Q: What does PBEsol give for the band of the C-C stretch of CH3 bonded to C (mixed with the bend of OH bonded to two Al; twist of CH2 bonded to C and Ru; the higher in wavenumber of 2 such; one mode per cell) at the reacting site after the step Ru(dmbd)(CO)3 → Ru(dmbd)(CO)2* + CO (dmbd = 2,3-dimethylbutadiene) on α-Al2O3(0001) (hydroxylated, bridging OH: 15.3 nm⁻²) (1.4 nm² supercell) (remark: such values missed their lab check in r2SCAN+rVV10; the product may have lower forms)?
A: The harmonic vibrational frequency is 903 1/cm.

Q: What does binary-encounter-Bethe (BEB) theory on G0W0 levels//ωB97X-D3(BJ) give for gaseous Zr(NHMe)4 (name: tetrakis(methylamido)zirconium) (remark: not checked against measurements)?
A: The Maxwellian electron-impact ionization rate coefficient at T_e = 2 eV is 1.4e-15 m³/s, the Maxwellian electron-impact ionization rate coefficient at T_e = 3 eV is 8.7e-15 m³/s, the Maxwellian electron-impact ionization rate coefficient at T_e = 5 eV is 4.8e-14 m³/s and the Maxwellian electron-impact ionization rate coefficient at T_e = 10 eV is 2.2e-13 m³/s.

Task: estimate the DD-PBE0 on r²SCAN geometries result for amorphous Hf2Si2O5N2 with one added Mo atom (for q = 0, averaged over cells with only the lowest-energy site of each counted) (remark: not checked against measurements; a learned potential made the glass).
Answer: solution energy (atomic Mo reference) -2.06 eV

Task: estimate the r²SCAN ΔSCF on r²SCAN+rVV10 geometries result for a surface O atom (bonded to H and Si, and to Al of the adsorbate; donating an H bond to O; level with the adsorbate-free surface's top heavy atom) beside intact adsorbed AlMe2Cl on SiO2(10-10) (α-quartz) hydroxylated with 7.6 vicinal silanols per nm² (coverage = 0.76/nm2) (remark: its lab check passed, but had no case like this).
Answer: E_B(O 1s) (adsorbate-free surface E_vac = 0, calibrated to one experimental line) 539.12 eV, ΔBE(O 1s) vs. the substrate peak 1.00 eV, O 1s CLS in the initial-state approximation, relative to the substrate peak 0.86 eV and core-hole screening contribution to the O 1s BE shift relative to the substrate signal 0.14 eV

Q: What does r²SCAN+rVV10 give for bare Ta(110) following chlorine adsorption, 3.3 × 10¹⁴ cm⁻² Cl added (surface unit cell of 0.92 nm²) (remark: this method missed its lab check on level shifts)?
A: The electronic work function is 4.44 eV and the work function change relative to the unmodified surface is -0.50 eV.

Task: estimate the r²SCAN+rVV10 result for a gain peak (mostly the O-H stretch of hydrogen-bonded OH bonded to Hf and Zn) in the infrared difference spectrum (after less before, reacting groups only, field normal to the surface, 20 cm-1 line width) of the step O-H* + HfCl4 → O-HfCl3* + HCl on OH-terminated wurtzite ZnO(0001) (5.6 bridging OH nm⁻²) (1.1 nm² supercell) (remark: not checked against measurements; the slab has an unscreened polarization field; the product may have lower forms).
Answer: IR intensity gain per cell, expressed as a single line of equal peak height 20 km/mol

Q: What does HSE06 on r²SCAN geometries give for an O atom (bonded to 1 Ga and 3 Zn at 1.84 to 2.48 Å) in In-Ga-Zn oxide (amorphous, 1:1:4 metal atomic ratio) (non-defective cell, melt-quench realization 6) (remark: such values missed their lab check; a learned potential made the glass; the sign means little, as η is near 1)?
A: The ¹⁷O NMR quadrupolar coupling parameter C_Q is 3.48 MHz.

Q: What does PBEsol give for cation-codoped polar orthorhombic ZrO2 containing Ba (3.12% of cation sites) and W (3.12% of cation sites) (zero external stress, one Zr30BaWO64 SQS supercell, one domain, index 1 for the long axis and 3 for the polar axis, pointing along P relative to fluorite) (remark: not checked against measurements; uncertain, as one strain is very soft)?
A: The piezoelectric charge coefficient (d33) is -3.4 pm/V, the piezoelectric charge coefficient (d31) is -6.0 pm/V, the piezoelectric charge coefficient (d32) is -1.9 pm/V, the piezoelectric charge coefficient (d15) is -4.0 pm/V and the piezoelectric charge coefficient (d24) is 11.5 pm/V.

Task: estimate the r²SCAN result for the Mg(Al)-B(Al) complex in 2H-AlN (charge 0, Cs symmetry, local vibrational mode: the 3rd highest of 3, mostly of atoms other than the defect's B, in a phonon gap).
Answer: kinetic energy distribution (KED) fraction for the more strongly contributing of 2 N atoms located 1.55 Å from the defect B 0.20, fraction of the mode's kinetic energy on an N atom 1.55 Å from the defect's B (smaller fraction of 2 such atoms) 0.19, normalized kinetic energy distribution (KED) weight in the mode for a neighboring N atom 1.47 Å away from the defect's B 0.14 and KE(defect B)/KE(mode) 0.03

Q: What does LAK on r²SCAN geometries give for an O atom (bonded to 1 In and 2 Ga; 2.61 Å from the defect) at an O vacancy with one H 3.1 Å away (charge -1; as H on metal; the missing O was bonded to 1 In, 2 Ga and 1 Zn; the metals nearest to the vacant site are Zn at 1.6 Å, In at 2.0 Å, Ga at 2.3 Å, In at 3.2 Å and Ga at 3.4 Å) in low-density a-InGaZnO4 (ρ = 5.24 g/cm³) (remark: such values missed their lab check; a learned potential made the glass; it may ionize in a larger cell; metals trap two of the electrons, and in HSE06 such forms are almost never as stable as charge +1; the sign means little, as η is near 1)?
A: The ¹⁷O NMR quadrupolar coupling parameter C_Q is -4.30 MHz.

Task: estimate the HSE06 result for the H(i)-V(Hf) complex in m-HfO2 (total spin moment of 1 μB in the -2 charge state and 0 μB in the -3 charge state) (remark: one charge is never the lowest (negative U)).
Answer: triple acceptor level (-3/-2) above E_v 1.57 eV and triple acceptor level (-3/-2) below E_c 4.15 eV

Task: estimate the PBEsol on HSE06 geometries result for the Ti(Ga)-Ge(Ga) complex in β-Ga2O3 (charge +1, spin 1/2, on the Ga site with 4 O at a mean 1.84 Å and the Ga site with 6 O at a mean 2.00 Å, about C1 symmetry, nucleus: Ge with 4 O at 1.75 to 1.77 Å, part of the defect, 3.34 Å from the atom with the most spin) (remark: rough, as it's sensitive to the k-mesh; the isotropic part lacks core polarization).
Answer: isotropic ⁷³Ge hyperfine constant -6.78 MHz and ⁷³Ge axial hyperfine parameter b (defined by A∥ = a + 2b) -0.19 MHz

Q: What does CCSD(T)//ωB97X-D3(BJ) give for the gas-phase reaction TaCl5 + CH3SH → Ta(CH3S)Cl4 + HCl (remark: the same calculation in ωB97M-V missed its lab check on activation energies; its basis overbinds saddles with such heavy atoms, so the barrier is probably too low)?
A: The singlet TS enthalpy relative to isolated reactants (T = 298 K) is 16.2 kJ mol⁻¹.

Task: estimate the HSE06 on r²SCAN geometries result for an O atom (bonded to 1 In and 3 Zn at 1.95 to 2.29 Å) in indium zinc oxide (amorphous, 1 In per 5 Zn) (non-defective cell, melt-quench realization 6) (remark: such values missed their lab check; a learned potential made the glass).
Answer: ¹⁷O NMR quadrupolar coupling parameter C_Q -2.99 MHz

Task: estimate the rev-vdW-DF2//r²SCAN+rVV10 result for the etch step (*N)2(*NH)Si(CH3) + H2O(g) → (*N)2(*NH)Si(OH) + CH4(g) (H2O replacing CH3) on β-Si3N4(0001) surface with 6.0 NH2 groups and 6.0 NH groups per nm² (1.50 nm² supercell) (remark: r2SCAN+rVV10 missed its lab check on barriers; a lower path may exist; the saddle may be that of another motion).
Answer: forward barrier from the adsorbed state 2.78 eV, ΔE‡ measured from the separated reactants 2.31 eV and ΔE‡_rev (adsorbed products → TS) 3.94 eV

Q: What does LAK on r²SCAN geometries give for the P6₃mc phase of ZnO with 2.08% of its zinc atoms replaced by germanium (8.8×10²⁰ cm⁻³) (neutral dopants in a periodic supercell, lattice constants fixed at the undoped r2SCAN values, 3m site symmetry, without SOC) (remark: not checked against measurements)?
A: The Fermi energy measured from the bottom of the conduction band in the dopant-free host with as many added electrons and a uniform neutralizing background is 1.442 eV.